Calculated properties

With optB88-vdW on rev-vdW-DF2 geometries, we obtain for an ordered monolayer of the thiol C11H24OS (R-SH → RS* + H*, R = 11-hydroxyundecyl, H* on a surface anion) on pristine (110) surface of rutile TiO2 (packing density 5.23 molecules/nm², 2 per supercell) (remark: this kind of calculation missed its lab check; sensitive to the slab's thickness; such changes were mostly too negative; not every molecule is bonded to the surface; protons moved, so the layer isn't quite the equation's product) a vacuum level shift ΔE_vac on coating, excluding band bending of 0.89 eV.
Calculations on diffusion of the pair of substitutional P and a vacancy on Ru sites along the Σ9 (221)[1-10] symmetric tilt grain boundary in CsCl-type RuAl with RPBE (remark: not checked against measurements; the defect's lowest form includes an antisite, and might come apart) yield a segregation energy relative to the same defect in bulk RuAl (negative = favourable) of -2.49 eV.
With harmonic transition-state theory on r2SCAN+rVV10//rev-vdW-DF2, we obtain for the reaction WOCl4* + Si* → WOCl3* + SiCl* on Si-terminated tetragonal WSi2(112) precovered with 12.1 O per nm² (surface cell area 1.24 nm²) (remark: the same calculation in rev-vdW-DF2 missed its lab check on clean surfaces' barriers; the surface itself rearranges; it may split as it lands; the layer rearranges into a higher form than its reference, and a lower one may exist; the barrier may be far too high, as the path may not begin at the reactant's lowest pose; may include a further rebuilding of the surface; a lower path may have been missed) a 200 °C forward rate constant per site at unit coverages, log10(k/s⁻¹) of -44.8, a 300 °C forward rate constant per site at unit coverages, log10(k/s⁻¹) of -34.8 and a 400 °C forward rate constant per site at unit coverages, log10(k/s⁻¹) of -27.8.
With RPBE-D3//r2SCAN+rVV10, we obtain for GaMe3 adsorbed on fluorinated α-Al2O3(0001), with 5.1 terminal F and 5.1 bridging F per nm² (coverage 0.73 per nm², intact) (remark: not checked against measurements; partly dissociated, with a bond stretched by over 18%; at best metastable, as a reacted form is lower in r2SCAN+rVV10; a bond of the surface opens) an electronic adsorption energy ΔE_ads, exothermic negative of -0.73 eV.
Calculations on the reaction B-N + CH3OH → B-OCH3 + H-N of one molecule with one B-N bond in amorphous SiBCN with 8% H (modelled as Si28B24N54C8H10) (at one 1.51 Å bond picked as typical, with the attacked B bonded to 2 N and 1 C, and the leaving N to 1 B and 2 Si at angles of 124° and 140° to the bond) with rev-vdW-DF2 on r2SCAN+rVV10 geometries (remark: not checked against measurements; the glass is a bond-switching model; this glass's gap and easiest reactions may be those of defects) yield a relative energy ΔE of the reactant complex (free gas + empty glass = 0) of -0.58 eV.
Calculations on gaseous In(SiMe3)Cl2 (name: dichloro(trimethylsilyl)indium) with binary-encounter-Bethe (BEB) theory on G0W0 levels//ωB97X-D3(BJ) (remark: not checked against measurements) yield a position of the maximum in the electron ionisation cross-section of 69 eV.
Calculations on the B-O pair (interstitial B and interstitial O) in Mo in Im-3m (108-site supercell, 3.54 Å apart, sharing 1 host neighbour, B beside 6 Mo, O beside 5 Mo) with RPBE on rescaled r2SCAN geometries (remark: not checked against measurements; the interaction reaches far, so further shells and periodic images may matter) yield a binding energy of the complex (positive if association is favoured) of 0.436 eV.
With DFT-r2SCAN, we obtain for an O atom (bonded to 1 In, 1 Ga and 1 Zn; 3.92 Å from the defect) at an O vacancy with one H 4.4 Å away (charge -1; as H on metal; the missing O was bonded to 3 In; the metals nearest to the vacant site are In at 1.5 Å, In at 2.2 Å, Ga at 2.5 Å, In at 2.7 Å and In at 3.5 Å) in amorphous mixed oxide of indium, gallium and zinc in the atomic proportions 3:1:2 (remark: not checked against measurements; a learned potential made the glass; it may ionize in a larger cell; metals trap two of the electrons, and in HSE06 such forms are almost never as stable as charge +1; includes a lasting rearrangement of the glass; without the cell's charged background, about 0.2 eV higher per unit of positive charge; with the core hole its sign may differ) an initial-state ΔBE(O 1s) vs. the O mean in the defect-free film of 0.00 eV and an O 1s binding energy shift in the initial-state approximation, relative to the same atom without the defect of -0.08 eV.
With DFT-r2SCAN, we obtain for the (H_i–Ti_Hf) defect complex in orthorhombic hafnium oxide in #29 (C1 geometry, q = 0) a bond length r(H–O) in the defect centre of 0.971 angstrom, a H···A distance (A = nearest acceptor faced by the defect H, here O) of 2.074 angstrom and a total spin magnetic moment of 1 Bohr magnetons.
Calculations on Si2H6 adsorbed on Si-terminated NbSi2(10-12) precovered with 7.8 CH3O per nm² (1.53 nm² cell) with RPBE//rev-vdW-DF2 (remark: the same calculation in rev-vdW-DF2 missed its lab check on clean surfaces; the surface itself rearranges; an adsorbed state may be short-lived; it may split as it lands) yield an adsorbate binding energy (negative = attractive) of 0.14 eV.
Calculations on the As_Ga defect in CuAu-I ordered GaInAs2 in #115 (μ_tot(q = +2) = 0 μB, μ_tot(q = +1) = 1 μB) with DFT-HSE06 (remark: such values missed their lab check) yield a free-to-bound emission linewidth at 0 K (electron capture in charge state +2) of 0.13 eV.
With r2SCAN-D4/SMD//B3LYP-D4, we obtain for the aqueous-phase reaction between SiH2(CH3)2 and H2O2 forming SiH(OH)(CH3)2 and H2O (non-ionized species at 1 mol·L⁻¹ in pure water, solvent not modeled explicitly) (remark: checked against only a few measurements) a ΔG of reaction (25 °C) of -426.8 kJ/mol.
With rev-vdW-DF2, we obtain for the reaction CFO* → CO* + F* on Rh(100) (remark: this method missed its lab check; the saddle is mainly another motion than the bond's breaking) an Ea from the adsorbed reactant of 0.52 eV.
With DFT-HSE06, we obtain for La on Hf's site next to Y on Zr's site in HfZrO4 in Pc (an ordered alloy, in its lowest form at each charge) (remark: not checked against measurements) a P_min (q = 0), lowest principal value of the elastic dipole tensor Pij (P > 0 for expansion) of 22.6 eV, a second-largest principal component of the elastic dipole tensor for charge state 0 (positive if the defect expands the lattice) of 27.8 eV and a largest eigenvalue of the defect force-dipole tensor at charge 0 (positive when the defect expands the lattice) of 34.2 eV.
Calculations on an ordered monolayer of the carboxylic acid C13H26O2 (R-COOH → RCOO* + ½ H2, R = dodecyl) on bare Pt(111) (3.75 molecules per nm², 1 per cell) with r2SCAN+rVV10 on rev-vdW-DF2 geometries (remark: not checked against measurements) yield a ΔE_rxn per molecule (vs uncoated surface + gas, negative if favourable) of -1.38 eV and a WF of the uncoated surface of 5.84 eV.
With HSE06-D3(BJ)//r2SCAN+rVV10, we obtain for the reaction SiF4(g) → SiF3* + F* (dissociative adsorption; SiF3 goes to the Ge rest atom and F to the Ge adatom) at an adatom and the nearest rest atom (bare Ge and bare Ge) on adatom-reconstructed clean Ge(111)-2×2 (1.66 nm² surface cell) (remark: r2SCAN+rVV10 missed its lab check on barriers; a higher saddle may lie on the way) an activation energy from the adsorbed state of 0.68 eV, a transition state energy with respect to the isolated reactants of 0.39 eV, a reverse activation energy of 0.60 eV and an overall activation energy, largest rise from any state to a later one of 0.68 eV.
Calculations on the reaction O-WF5* + iPrOH → O-WF4(OiPr)* + HF (co-reactant's ligand exchange; following O-H* + WF6 → O-WF5* + HF; the grafted W is bonded to one O of the surface) on α-cristobalite SiO2(101) slab with 4.9 single Si–OH groups per square nanometer of surface (1.63 nm² supercell) with transition-state theory on HSE06-D3(BJ)//r2SCAN+rVV10 (remark: r2SCAN+rVV10 missed its lab check on barriers) yield a log10 of the first-order rate constant in s⁻¹ for barrier crossing from the adsorbed state at 300 °C of 2.8 and a log10 of the first-order rate constant in s⁻¹ for barrier crossing from the adsorbed state at 400 °C of 4.2.
With r2SCAN+rVV10, we obtain for the reaction H* + H* → H2(g) (recombinative desorption) at two top atoms that face each other across a trough (Ga-H and P-H) on otherwise pristine GaP(110) surface (1.25 nm² supercell) (remark: its k-points omit Γ, so the gap may be too wide) a vacuum-aligned lowest empty level of the slab after reaction and purge of any gaseous product of -3.93 eV.
Calculations on NaCl-type ZnO with Al on 12.5% of cation sites, compensated by 6.25% cation-site vacancies (cell and ions relaxed to zero stress, single Zn39Al6O48 SQS cell) with r2SCAN+rVV10 (remark: the same calculation in HSE06 missed its lab check) yield a theoretical energy gap (counting any defect levels) of 1.95 eV.
Calculations on HI adsorbed on Ir(111) precovered with 1.9 (Cp) per nm² (1.61 nm² cell) with r2SCAN+rVV10//rev-vdW-DF2 (remark: the same calculation in rev-vdW-DF2 missed its lab check on clean surfaces; the layer rearranges into a lower form than its reference) yield an adsorbate binding energy (negative = attractive) of -0.55 eV.
Calculations on a single S atom adsorbed on Pd(111) with transition-state theory on r2SCAN+rVV10 with PBEsol's prefactor (remark: this method missed its lab check on barriers; the slab's magnetism may be an artefact) yield a single-path hopping rate in the most favourable direction at 25 °C of 2.5e+06 s⁻¹, a single-path hopping rate in the most favourable direction at 100 °C of 4.8e+07 s⁻¹, a single-path hopping rate in the most favourable direction at 250 °C of 1.4e+09 s⁻¹ and a single-path hopping rate in the most favourable direction at 400 °C of 9.1e+09 s⁻¹.
Calculations on gas-phase ligand exchange between InH2F and BH3 to form InH3 and BH2F with r2SCAN-D4//ωB97X-D3(BJ) (remark: not checked against measurements) yield a H(products) − H(reactants) at 298 K of -69.5 kJ/mol.
Calculations on the reaction OH(surface) + 1/2 Cl2(g) → Cl(surface) + 1/2 O2(g) + 1/2 H2(g) on reconstructed SrO-terminated tetragonal SrTiO3(001) after hydroxylation, with bridging OH on two Sr and lattice OH, in which 0.8 OH per nm² have been replaced by Cl (1.21 nm² surface cell) with r2SCAN+rVV10 (remark: not checked against measurements) yield a mean ΔE_rxn from zero up to this coverage of 0.40 eV.
With DFT-HSE06, we obtain for the (Ga_i–Ca_Ga) defect complex in β-gallium oxide in #12 (global-minimum configuration found for each charge state) (remark: not checked against measurements) a trace of the relaxation volume tensor for q = +2, EF at the VBM of 19.0 Å^3, a relaxation volume of the defect with charge +2, electron chemical potential at the CBM of 33.9 Å^3, a rate of change of the formation energy with equibiaxial tensile strain in (001), charge +2, Fermi level at the top of the valence band of -163 meV/% and a strain sensitivity of the charged-state formation energy at the VBM, q = +2, uniaxial tensile stress along [100], signed per unit tensile strain of -65 meV/%.